Computed values

| Formula | Symmetry | System | Functional | Remark | Result |
|---|---|---|---|---|---|
| Mo atom inserted into amorphous Al2SiO5 | - | in charge state +3, EF = (E_VBM + E_CBM)/2, averaged over the most favourable site per cell | DD-PBE0 on r²SCAN geometries | not checked against measurements; a learned potential made the glass | solution energy (against a free Mo atom) -3.31 eV |
| amorphous phase of In-Ga-Zn-O with 3:1:1 cation stoichiometry | - | O atom (bonded to 1 In and 2 Ga; 2.69 Å from the defect) at an O vacancy holding one H (charge +1; as H on metal; the missing O was bonded to 2 In, 1 Ga and 1 Zn; nearest metals Ga at 1.8 Å, Zn at 2.3 Å, In at 2.6 Å, In at 2.9 Å and In at 3.1 Å) | HSE06 on r²SCAN geometries | such values missed their lab check; a learned potential made the glass | quadrupole coupling C_Q of ¹⁷O 5.11 MHz |
| MoO2F2 on Mo(110) with 10.7 preadsorbed CO per nm² | - | 1.12 nm² surface supercell | RPBE//rev-vdW-DF2 | the same calculation in rev-vdW-DF2 missed its lab check on clean surfaces; it may split as it lands | change in adsorption energy from the clean surface (positive if weaker) 2.95 eV |
| Au | Fm-3m | free-standing 0.71 nm thick (111) film, 3 atomic layers, with 6.8 H atoms/nm² adsorbed in an ordered layer on the top face | RPBE on rescaled r²SCAN geometries | - | density of states at the Fermi level (per atom of the conductor) 0.320 states/(eV atom) |
| gaseous P(iPr)Cl2 | - | name: dichloro(isopropyl)phosphine | binary-encounter-Bethe (BEB) theory on G0W0 levels//ωB97X-D3(BJ) | not checked against measurements | electron-impact ionization rate coefficient (Maxwellian electrons, kT = 2 eV) 4.1e-16 m³/s; electron-impact ionization rate coefficient (Maxwellian electrons, kT = 3 eV) 3.6e-15 m³/s; electron-impact ionization rate coefficient (Maxwellian electrons, kT = 5 eV) 2.5e-14 m³/s; electron-impact ionization rate coefficient (Maxwellian electrons, kT = 10 eV) 1.3e-13 m³/s |
| SiH3CH3* → CH3* + SiH3* on Ta-precovered, Si-terminated TaSi2(10-12) (17.7 Ta/nm²) | - | 1.53 nm² surface supercell | RPBE//rev-vdW-DF2 | it may split as it lands; the layer has a lower arrangement that the search missed; the barrier may be too high, as the path starts above the reactants' lowest state | activation barrier from the adsorbed reactant 0.90 eV |
| isolated Au atom adsorbed at the B-type ledge of Hf(0001) (triangular microfacet geometry) | - | - | transition-state theory on PBEsol | the same calculation in r2SCAN+rVV10 missed its lab check on barriers; the prefactor is assumed, and may be tenfold off | rate per path of descending the step by exchange (25 °C) 140 s⁻¹; rate per path of descending the step by exchange (100 °C) 14000 s⁻¹; rate per path of descending the step by exchange (250 °C) 2.7e+06 s⁻¹; rate per path of descending the step by exchange (400 °C) 5.1e+07 s⁻¹ |
| reaction Ru(Me-amd)2(CO)2* → Ru(Me-amd)(CO)2* + Me-amd* on Al-terminated RuAl(100) precovered with 1.9 Me-amd per nm² | - | 1.61 nm² cell, Me-amd: N,N'-dimethylacetamidinate | harmonic transition-state theory on rev-vdW-DF2 | this method missed its lab check on clean surfaces' barriers; any barrier to entering the layer is left out; DFT didn't follow the whole path; may be too fast, as any rise to the separated fragments isn't counted | log10 of the reaction probability per collision from the gas (300 °C, if the layer doesn't block it) 0.0 |
| a-InGaZnO4 at a low density of 5.24 g/cm³ | - | hydroxyl's O at interstitial H (charge +1) | r²SCAN with a full core hole | such values missed their lab check; a learned potential made the glass; some sites aren't minima in HSE06; some sites include a lasting rearrangement of the glass | scatter (1σ) of the shift of the centroid of the O K-edge absorption (over 36 sites) 0.20 eV; shift of the centroid of the O K-edge absorption (relative to the same atom without the defect, mean over the 5 sites where it's bonded to 1 Ga and 1 Zn) 0.76 eV; shift of the centroid of the O K-edge absorption (relative to the same atom without the defect, mean over the 4 sites where it's bonded to 2 In) 0.78 eV; shift of the centroid of the O K-edge absorption (relative to the same atom without the defect, mean over the 6 sites where it's bonded to 2 In and 1 Zn) 0.77 eV; shift of the centroid of the O K-edge absorption (relative to the same atom without the defect, mean over the 5 sites where it's bonded to 1 In and 1 Ga) 0.96 eV; shift of the centroid of the O K-edge absorption (relative to the same atom without the defect, mean over the 3 sites where it's bonded to 1 In, 1 Ga and 1 Zn) 0.76 eV |
| vitreous Na2Si2O5 | - | one N2 molecule, site of lowest insertion energy in one supercell, nearest atom of the unperturbed glass 2.31 Å from its center, tightest contact N–Na 2.61 Å, thermal motion neglected | r²SCAN+rVV10 | a learned potential made the glass; bonds of the glass change | Bader charge of the molecule -0.05 e; bond length in the molecule 1.113 Å; largest displacement of an atom of the glass 0.56 Å; strain energy of the glass 0.10 eV |
| m-ZrO2 | - | Ta atom occupying a Zr lattice site neighboring a Cl atom occupying an O lattice site, charge 0, spin 1, on the O site with 3 Zr at a mean 2.09 Å, about C1 symmetry, nucleus: Ta with 6 O at 2.10 to 2.22 Å and 1 Cl at 2.36 Å, part of the defect and with the most spin | DD-PBE0 on HSE06 geometries | transition-metal guests' couplings missed their lab check; the orbital term is left out, and may be large; the isotropic part lacks core polarization | axial ¹⁸¹Ta hyperfine coupling b (A∥ = a + 2b) 19.2 MHz |
| TaN | P-6m2 | Rh atom occupying a N lattice site, rich limits from the elemental reference phases or the onset of spontaneous vacancy formation, neglecting secondary compound phases | RPBE on r²SCAN geometries | not checked against measurements | solution energy (Ta-rich, Rh from bulk Rh) 6.66 eV; solution energy (N-rich, Rh from bulk Rh) 8.55 eV |
| beta-Ga2O3 | C2/m | Fe atom occupying a Ga lattice site neighboring an Al atom occupying a Ga lattice site, charge 0, spin 5/2, on the Ga site with 6 O at a mean 2.00 Å and the Ga site with 6 O at a mean 2.00 Å, about C1 symmetry, nucleus: Fe with 6 O at 1.96 to 2.14 Å, part of the defect and with the most spin | PBEsol on HSE06 geometries | transition-metal guests' couplings missed their lab check; the orbital term is left out, and may be large | isotropic ⁵⁷Fe hyperfine coupling a -16.2 MHz; axial ⁵⁷Fe hyperfine coupling b (A∥ = a + 2b) 0.16 MHz |
| ZnO | P63mc | B4 structure, uniaxial strain εzz with z ⊥ (11-20), εxx = εyy = 0 | r²SCAN | - | lowest phonon frequency (over a small supercell's wavevectors without the translations, negative if imaginary, at 12% tensile strain) 2.29 THz; lowest phonon frequency (over a small supercell's wavevectors without the translations, negative if imaginary, at 18% tensile strain) 1.99 THz |
| V_Ga near the Al2O3/In0.5Ga0.5As(001) interface with As termination | - | 8.3 Å into the In0.5Ga0.5As from interface 1, the upper As-terminated (001) face of In0.5Ga0.5As against Al2O3, at a site bonded to 4 As, Fermi level at the VBM of In0.5Ga0.5As, against α-Ga | r²SCAN | one site in one model; not converged with the cell's size; not checked against measurements | formation energy (charge -2) 3.68 eV |
| MgO | Fm-3m | Sc on Mg's site next to Ti on Mg's site, charge +1, spin 1, about C2v symmetry, nucleus: O with 4 Mg at 2.07 to 2.16 Å, 1 Sc at 2.11 Å and 1 Ti at 2.15 Å, 2.15 Å from the atom with the most spin, mean of 2 alike | HSE06 | - | principal ¹⁷O hyperfine value (smallest in size) -0.02 MHz; principal ¹⁷O hyperfine value (middle in size) 1.10 MHz; principal ¹⁷O hyperfine value (largest in size) 5.67 MHz; core-polarization part of the isotropic ¹⁷O hyperfine coupling 0.81 MHz |